Simulation summary

Cu7AgS4 (Cm) / rVV10 (remark: doubtful: the cell and its end members may not have kept one structure) / alloy formation enthalpy from the C2/m parent compounds Cu2S and Ag2S 10.11 meV/atom
Y2ScIn3Se6 (C2/m) / DFT-LDA (remark: doubtful: it includes the strain energy of another functional's geometry) / formation energy from the elements -1.23 eV atom⁻¹
MgIn2Ru3Ir3Sn3 (Imm2) / rMS-RPBEl (remark: doubtful: it includes the strain energy of another functional's geometry) / alloy formation enthalpy from the F-43m parent compounds MgRuIrSn and InRuIrSn -25.96 meV/atom
GaAl3N3P (Amm2), -1.5% strain applied along the [010] axis / PET-OMat-S+D3(BJ) (machine-learned potential) / cell volume per atom 12.6 Å^3/atom
Ti3N (R-3c) / DFT (r2SCAN) / lowest optical phonon frequency at Γ (imaginary shown as negative) 157.3 cm⁻¹
CsClF6 (R-3), (0001) in-plane biaxial strain of -1.6% / DFT (r2SCAN) / static dielectric constant κ 8.4
CsRbAu2 (P4/mmm) / r2SCAN+D3(BJ) / hole eff. mass (directional harmonic avg.) 0.170 m₀
Ag7Sn (Fm-3m) / hybrid DFT (HSE06) / calculated band gap 0.00 eV
GaPO4 (F-43m) / DFT (r2SCAN) / crystallographic density D_x 2.443 g/cm^3 / mean nearest-neighbor separation 1.565 angstrom / unit cell dimension a 7.651 angstrom / avg. NN distance at the P site (4 neighbors) 1.519 angstrom; vs lab value: GaPO4 (α-quartz homeotype, P3121): density = 3.57 g/cm³ (single crystal, 298 K)
Pt3TeS5 (Cm), -1.5% strain applied along the [010] axis / r2SCAN+D3(BJ) (remark: without LO-TO splitting) / highest Γ-point phonon frequency 362 cm⁻¹
rhombohedral Bi (R-3m), biaxially strained by +1.6% in the (11-20) plane, cell otherwise fixed / DFT-LDA / lowest optical phonon frequency at Γ (imaginary shown as negative) 65.46 cm⁻¹
Pb6STe5 (C2/m) / DFT (PBEsol) (remark: doubtful) / conduction-band effective mass 0.12 m₀
BaPO3 (R3m) / hybrid DFT (HSE06) / cell volume per atom 25.6 Å^3/atom
YAlI4 (C2/m) / rVV10 / incompressibility 15 GPa
Ba2SeTe (R-3m), using the Pb2SeTe cell parameters / HSEsol / calculated band gap 1.61 eV
LiZnGe (F-43m) / hybrid DFT (HSE06) / calculated band gap 0.00 eV